r²SCAN+U run on SrCo3(P2O7)2 (space group P21/c) finished: mean Bader charge (Sr) = 1.72 e, mean Bader charge (Co) = 1.49 e, mean Bader charge (P) = 3.88 e, mean Bader charge (O) = -1.55 e
r2SCAN run on Mn₄MoTa₅ (space group P4/mmm, #123) finished: mean Bader charge (Ta) = 0.71 e, mean Bader charge (Mo) = -0.62 e, mean Bader charge (Mn) = -0.73 e
r2SCAN run on beta-Li3N (space group P63/mmc) finished: mean Bader charge (Li) = 0.84 e, mean Bader charge (N) = -2.51 e
r²SCAN+U run on CuNaF₃ (space group P2₁/c, #14) finished: mean Bader charge (Na) = 0.91 e, mean Bader charge (Cu) = 1.43 e, mean Bader charge (F) = -0.78 e
r2SCAN run on Sn₁₃Ir₄Sm₃ (space group Pm-3n, #223) finished: mean Bader charge (Sm) = 1.56 e, mean Bader charge (Ir) = -1.42 e, mean Bader charge (Sn) = 0.08 e
r2SCAN run on LaNbRuGe2 (space group I-4m2) finished: mean Bader charge (La) = 1.49 e, mean Bader charge (Nb) = 1.02 e, mean Bader charge (Ru) = -0.76 e, mean Bader charge (Ge) = -0.87 e
r2SCAN run on CaSc3Al8 (space group P3m1) finished: mean Bader charge (Ca) = 1.22 e, mean Bader charge (Sc) = 1.37 e, mean Bader charge (Al) = -0.67 e
r2SCAN run on PtIrMo (space group Imm2, #44) finished: mean Bader charge (Mo) = 1.06 e, mean Bader charge (Ir) = -0.49 e, mean Bader charge (Pt) = -0.57 e